According to rev-vdW-DF2, Mo-site As in free-standing 2H-MoS<sub>2</sub> single layer (remark: such values missed their lab check) has a transition level ε(−1/−2) measured from the VBM of 2.34 eV, a transition level ε(−1/−2) measured down from the CBM of -0.61 eV and a charge-state transition energy E(-1/-2) on the absolute vacuum scale of -3.82 eV. At the DD-RSH-CAM level, a Li atom occupying a Hf lattice site in ferroelectric orthorhombic hafnium oxide (remark: the carriers may be the host's own; a charge may not be stable) shows a transition level ε(+3/+1) measured from the VBM of 1.41 eV and a transition level ε(+3/+1) measured down from the CBM of 5.71 eV. According to HSE06, interstitial Mn in cristobalite-like GeSe2 in I-42d (remark: a lower state may be missing; less sure for a partly filled d or f shell; the host's gap may be too narrow; this method missed its lab check) has a transition level ε(+2/0) measured from the VBM of 1.43 eV, a transition level ε(+2/0) measured down from the CBM of 1.02 eV, a transition level ε(0/−2) measured from the VBM of 2.08 eV and a transition level ε(0/−2) measured down from the CBM of 0.37 eV. According to HSE06 on r2SCAN geometries, an added Ti atom in a-AlN (lowest-energy site per supercell, averaged over supercells) (remark: not checked against measurements; a learned potential made the glass; charge or spin leaves the guest in some cells) has a transition level ε(+4/+3) measured from the VBM of 1.32 eV and a transition level ε(+3/+2) measured from the VBM of 1.35 eV. At the r2SCAN with HSE06 band edges level, a Nb atom occupying a Si lattice site in orthorhombic silicon carbodiimide nitride in Aea2 (remark: less sure for a partly filled d or f shell; the host's gap may be too narrow; this method missed its lab check) shows a transition level ε(+1/0) measured from the VBM of 2.78 eV, a donor ionization energy (+1/0) of 3.00 eV, an acceptor ionization energy (0/−1) of 4.12 eV and a transition level ε(0/−1) measured down from the CBM of 1.65 eV. At the HSE06 level, N on C's site next to a vacancy of C in C in Fd-3m (net spin 2 μB at charge -1 and 1 μB at charge -2) shows a transition level ε(−1/−2) measured from the VBM of 4.89 eV and a transition level ε(−1/−2) measured down from the CBM of 0.41 eV. According to DD-RSH-CAM, a Zr atom occupying a Si lattice site in hafnon (hafnium silicate) (remark: less sure for a partly filled d or f shell; a charge may not be stable; the carriers may be the host's own) has an acceptor ionization energy (0/−1) of 7.78 eV, a transition level ε(0/−1) measured down from the CBM of 1.12 eV, a transition level ε(−1/−2) measured from the VBM of 7.83 eV and a transition level ε(−1/−2) measured down from the CBM of 1.06 eV. At the G0W0@r2SCAN + r2SCAN relaxation energies level, a Cl atom occupying a P lattice site in tetragonal ordered In<sub>0.5</sub>Al<sub>0.5</sub>P in P-4m2 (remark: not converged with the cell's size; not checked against measurements) shows a transition level ε(+2/0) measured from the VBM of 1.34 eV. According to DD-r2SCAN, the H interstitial neighboring a Sr atom occupying a Hf lattice site in ordered Hf<sub>0.5</sub>Zr<sub>0.5</sub>O<sub>2</sub> in Pc (chemically ordered alloy, most stable configuration at every charge state) (remark: not checked against measurements) has a transition level ε(−1/−3) measured from the VBM of 4.42 eV, a ∂(ε(-1/-3) − E<sub>VBM</sub>)/∂P of 8 meV/GPa and a pressure coefficient of the energy separation from the (-1/-3) level up to the CBM of 6 meV/GPa. At the HSE06 level, the Ta interstitial in cubic ordered Ga<sub>0.75</sub>Al<sub>0.25</sub>P in P-43m (ordered alloy) (remark: a lower state may be missing; spin-orbit coupling matters here, and is left out; less sure for a partly filled d or f shell; this method missed its lab check) shows a transition level ε(+2/+1) measured from the VBM of 1.04 eV, a transition level ε(+2/+1) measured down from the CBM of 1.25 eV, a transition level ε(+1/0) measured from the VBM of 1.54 eV, a donor ionization energy (+1/0) of 0.75 eV, an acceptor ionization energy (0/−1) of 2.05 eV and a transition level ε(0/−1) measured down from the CBM of 0.23 eV. At the r2SCAN with HSE06 band edges level, interstitial Ag in Pb2ZrTiO6 in R3m (remark: a lower state may be missing; less sure for a partly filled d or f shell; a charge may not be stable; the host's gap is unsure) shows a transition level ε(+3/+2) measured from the VBM of 0.91 eV, a transition level ε(+3/+2) measured down from the CBM of 2.97 eV, a transition level ε(+2/+1) measured from the VBM of 1.12 eV and a transition level ε(+2/+1) measured down from the CBM of 2.76 eV. At the HSE06 level, C on B's site next to Mg on B's site in BN in F-43m (in its lowest form at each charge) (remark: not checked against measurements) shows a transition level ε(+1/0) measured from the VBM of 0.08 eV, a ∂(ε(+1/0) − E<sub>VBM</sub>)/∂P of 0 meV/GPa and a pressure coefficient of the energy separation from the (+1/0) level up to the CBM of 3 meV/GPa. At the HSE06 level, the Cr interstitial in cubic ordered Mg<sub>0.25</sub>Zn<sub>0.75</sub>Se in P-43m (ordered alloy) (remark: a lower state may be missing; less sure for a partly filled d or f shell; the host's gap may be too narrow; this method missed its lab check) shows a transition level ε(+2/+1) measured from the VBM of 0.87 eV and a transition level ε(+2/+1) measured down from the CBM of 1.77 eV. According to DD-r2SCAN, an As atom occupying an O lattice site in monoclinic zirconia in P2<sub>1</sub>/c (O site in a shell of 3 Zr, mean radius 2.09 Å, charge states +6 and +5 with net moments of 1 μB and 0 μB respectively, the +6 state being metastable) (remark: it has rearranged away from the named sites; one charge is never the lowest (negative U); an unsure charge correction; the host itself traps this carrier about as well) has a transition level ε(+6/+5) measured from the VBM of 0.38 eV and a transition level ε(+6/+5) measured down from the CBM of 5.63 eV. According to r²SCAN, Hf on Al's site next to a vacancy of O in alpha-Al2O3 in R-3c (in its lowest form at each charge) (remark: the spin is unsure; not checked against measurements) has an acceptor ionization energy (0/−1) of 5.74 eV, a ∂(ε(0/-1) − E<sub>VBM</sub>)/∂P of 14 meV/GPa and a pressure coefficient of the energy separation from the (0/-1) level up to the CBM of 36 meV/GPa. According to HSE06, a Se atom occupying an O lattice site in β-gallium oxide (on O bonded to 4 Ga at 2.01 Å on average, magnetization 1 μB per cell at charge +5 and 0 μB per cell at charge +4) (remark: it has rearranged away from the named sites; one charge is never the lowest (negative U); an unsure charge correction) has a transition level ε(+5/+4) measured from the VBM of 0.56 eV and a transition level ε(+5/+4) measured down from the CBM of 3.65 eV. At the DD-RSH-CAM + a hydrogenic model with r2SCAN's band mass level, a Li atom occupying an In lattice site in indium nitride (remark: an unsure finite-size correction; this method missed its lab check) shows a transition level ε(+2/+1) measured from the VBM of 0.66 eV, a transition level ε(+2/+1) measured down from the CBM of 0.02 eV, a transition level ε(+1/0) measured from the VBM of 0.68 eV and a donor ionization energy (+1/0) of 0.00 eV. At the r²SCAN level, a Zr atom occupying a Sc lattice site neighboring a Mg atom occupying a Sc lattice site in cubic scandium oxide in Ia-3 (lowest-energy structure taken separately for each charge) (remark: the pair may not be bound; one charge would lose its carrier to a band; not checked against measurements) shows a transition level ε(0/−2) measured from the VBM of 4.58 eV, a ∂(ε(0/-2) − E<sub>VBM</sub>)/∂P of 17 meV/GPa and a pressure coefficient of the energy separation from the (0/-2) level up to the CBM of -8 meV/GPa. According to r²SCAN, Sc on Zn's site in zinc-blende ZnS in F-43m (in its lowest form at each charge) (remark: not checked against measurements) has a transition level ε(+1/0) measured from the VBM of 2.63 eV, a ∂(ε(+1/0) − E<sub>VBM</sub>)/∂P of -10 meV/GPa and a pressure coefficient of the energy separation from the (+1/0) level up to the CBM of 68 meV/GPa. As measured, ZnS (phase not stated) has a defect level below the conduction band of 0.35 eV (for Sc, donor, on Zn site). At the r2SCAN with HSE06 band edges level, interstitial Ni in YAG (Y3Al5O12) in Ia-3d (remark: a lower state may be missing; less sure for a partly filled d or f shell; an unsure finite-size correction; the host's gap may be too narrow) shows a transition level ε(+3/+2) measured from the VBM of 0.86 eV and a transition level ε(+3/+2) measured down from the CBM of 5.40 eV. According to r2SCAN with HSE06 band edges, an Ag atom occupying a Ta lattice site in LiNbO3-type lithium tantalate (remark: less sure for a partly filled d or f shell; a charge may not be stable; the host's gap is unsure) has an acceptor ionization energy (0/−1) of 1.88 eV, a transition level ε(0/−1) measured down from the CBM of 3.56 eV, a transition level ε(−1/−2) measured from the VBM of 2.08 eV and a transition level ε(−1/−2) measured down from the CBM of 3.36 eV. According to r2SCAN+rVV10, isolated zirconium adatom on an unsupported 2H-MoSe<sub>2</sub> monolayer (remark: such values missed their lab check) has a transition level ε(+2/+1) measured from the VBM of 0.05 eV, a transition level ε(+2/+1) measured down from the CBM of 1.52 eV and a charge-state transition energy E(+2/+1) on the absolute vacuum scale of -5.53 eV. According to rev-vdW-DF2, Lu on W's site in free-standing monolayer 2H-WS2 (remark: such values missed their lab check) has a transition level ε(−1/−2) measured from the VBM of 1.89 eV, a transition level ε(−1/−2) measured down from the CBM of -0.02 eV and a charge-state transition energy E(-1/-2) on the absolute vacuum scale of -4.04 eV. According to HSE06, the B interstitial in aluminum antimonide (remark: a charge may not be stable; a lower state may be missing; spin-orbit coupling matters here, and is left out; this method missed its lab check) has a transition level ε(−1/−2) measured from the VBM of 1.57 eV and a transition level ε(−1/−2) measured down from the CBM of 0.19 eV. According to G0W0@r2SCAN + r2SCAN+rVV10 relaxation energies, a C atom occupying a Mg lattice site in cubic ordered Mg<sub>0.75</sub>Cd<sub>0.25</sub>Te in P-43m (ordered alloy) (remark: spin-orbit coupling matters here, and is left out; the host's gap may be too narrow; not converged with the cell's size; not checked against measurements) has a transition level ε(+2/+1) measured from the VBM of 0.94 eV and a transition level ε(+1/0) measured from the VBM of 1.30 eV. According to HSE06, Si_S defect in a free-standing 1T-PtS<sub>2</sub> monolayer (remark: the same atoms are lower as another defect; a charge is only barely stable; such values missed their lab check) has a transition level ε(+1/0) measured from the VBM of 0.09 eV, a donor ionization energy (+1/0) of 2.60 eV and a charge-state transition energy E(+1/0) on the absolute vacuum scale of -6.92 eV. According to HISS, a C atom occupying an O lattice site in magnesium oxide (M<sub>tot</sub> = 1 μ_B at q = +5, M<sub>tot</sub> = 0 μ_B at q = +4) (remark: it has rearranged away from the named sites; one charge is never the lowest (negative U); an unsure charge correction; this method missed its lab check) has a transition level ε(+5/+4) measured from the VBM of 0.64 eV and a transition level ε(+5/+4) measured down from the CBM of 7.17 eV. According to HSE06, a Sb atom occupying a N lattice site in aluminum nitride (M<sub>tot</sub> = 0 μ_B at q = +6, M<sub>tot</sub> = 1 μ_B at q = +5) (remark: one charge is never the lowest (negative U); an unsure charge correction) has a transition level ε(+6/+5) measured from the VBM of 0.83 eV and a transition level ε(+6/+5) measured down from the CBM of 4.77 eV. According to r²SCAN, a C atom occupying an O lattice site in zinc oxide (M<sub>tot</sub> = 3 μ_B at q = +1, M<sub>tot</sub> = 2 μ_B at q = 0) (remark: one charge is never the lowest (negative U); this method missed its lab check) has a transition level ε(+1/0) measured from the VBM of 0.50 eV and a donor ionization energy (+1/0) of 0.76 eV. According to r²SCAN, a vacancy on the Si sublattice neighboring a vanadium atom occupying a Si lattice site in 4H-silicon carbide in P6<sub>3</sub>mc (lowest-energy structure taken separately for each charge) (remark: the spin is unsure; not checked against measurements) has a transition level ε(−1/−2) measured from the VBM of 2.03 eV, a ∂(ε(-1/-2) − E<sub>VBM</sub>)/∂P of 0 meV/GPa and a pressure coefficient of the energy separation from the (-1/-2) level up to the CBM of 2 meV/GPa. According to G0W0@r2SCAN + r2SCAN+rVV10 relaxation energies, the Au interstitial in tetragonal ordered Mg<sub>0.5</sub>Zn<sub>0.5</sub>Se in P-4m2 (ordered alloy) (remark: a lower state may be missing; spin-orbit coupling matters here, and is left out; less sure for a partly filled d or f shell; the host's gap may be too narrow; not converged with the cell's size; not checked against measurements) has a transition level ε(+1/−1) measured from the VBM of 2.75 eV. According to DD-r2SCAN, a vacancy on the As sublattice neighboring a N atom occupying an As lattice site in gallium arsenide (total magnetic moment 1 μB for q = 0 and 0 μB for q = -1, metastable configuration at q = 0) (remark: one charge is never the lowest (negative U)) has an acceptor ionization energy (0/−1) of 0.74 eV and a transition level ε(0/−1) measured down from the CBM of 0.61 eV.